Computed values

According to DFT-r2SCAN, Y3Mg2Ni2 [Cmmm, No. 65] has a shear modulus of 30.3 GPa, a tensile modulus of 77.1 GPa, a lateral contraction ratio ν of 0.27, a density ρ of 4.49 g/cc, a modulus of hydrostatic compression of 56.4 GPa and an A_U of 0.87.

According to DFT-r2SCAN, ScMgPt4Si2 [Amm2, No. 38] has a shear modulus of 64.9 GPa, a tensile modulus of 173 GPa, a lateral contraction ratio ν of 0.33, a density ρ of 12 g/cc, a modulus of hydrostatic compression of 171 GPa and an A_U of 1.2.

According to DFT-r2SCAN, Sr3ZnAl4 [Pmmn, No. 59] has a shear modulus of 23.1 GPa, a tensile modulus of 57.7 GPa, a lateral contraction ratio ν of 0.25, a density ρ of 3.23 g/cc, a modulus of hydrostatic compression of 37.2 GPa and an A_U of 1.3.

At the r2SCAN+U level, Fe3O2F4 [C2] shows a shear modulus of 54.4 GPa, a tensile modulus of 145 GPa, a lateral contraction ratio ν of 0.33, a density ρ of 4.48 g/cc, a modulus of hydrostatic compression of 141 GPa and an A_U of 1.5.

According to r2SCAN+rVV10, C14H10Li2O6 [P21/c, No. 14] has a shear modulus of 8.4 GPa, a tensile modulus of 22.6 GPa, a lateral contraction ratio ν of 0.34, a density ρ of 1.61 g/cc, a modulus of hydrostatic compression of 20.8 GPa and an A_U of 6.6.

According to DFT-r2SCAN, CrMnB4 [P6/mmm, No. 191] has a shear modulus of 176 GPa, a tensile modulus of 413 GPa, a lateral contraction ratio ν of 0.17, a density ρ of 5.28 g/cc, a modulus of hydrostatic compression of 199 GPa and an A_U of 0.46.

According to DFT-r2SCAN, Nb6Co7 μ phase has a shear modulus of 79.5 GPa, a tensile modulus of 211 GPa, a lateral contraction ratio ν of 0.32, a density ρ of 8.94 g/cc, a modulus of hydrostatic compression of 200 GPa and an A_U of 0.23.

At the r2SCAN+U level, K3Ba2UO6 [C2/m, No. 12] shows a shear modulus of 28.1 GPa, a tensile modulus of 72.4 GPa, a lateral contraction ratio ν of 0.29, a density ρ of 5.20 g/cc, a modulus of hydrostatic compression of 53.9 GPa and an A_U of 0.85.

According to DFT-r2SCAN, NbVFe [Amm2] has a shear modulus of 80.8 GPa, a tensile modulus of 211 GPa, a lateral contraction ratio ν of 0.30, a density ρ of 7.70 g/cc, a modulus of hydrostatic compression of 178 GPa and an A_U of 0.05.

At the DFT-r2SCAN level, Ti5Zn3 [P4/mmm, No. 123] shows a shear modulus of 53.6 GPa, a tensile modulus of 140 GPa, a lateral contraction ratio ν of 0.31, a density ρ of 5.68 g/cc, a modulus of hydrostatic compression of 120 GPa and an A_U of 5.7.

In the lab, Fe3Si2O8 (P21/c) shows a density of 3.967 g/cm³ (laihunite, directly measured, natural mineral). According to r2SCAN+U, Fe3Si2O8 [P21/c] has a shear modulus of 68.3 GPa, a tensile modulus of 175 GPa, a lateral contraction ratio ν of 0.28, a density ρ of 4.08 g/cc, a modulus of hydrostatic compression of 125 GPa and an A_U of 0.41.

At the DFT-r2SCAN level, Pu2Rh2In [P4/mbm, No. 127] shows a shear modulus of 27.9 GPa, a tensile modulus of 76.8 GPa, a lateral contraction ratio ν of 0.38, a density ρ of 12.6 g/cc, a modulus of hydrostatic compression of 103 GPa and an A_U of 0.30.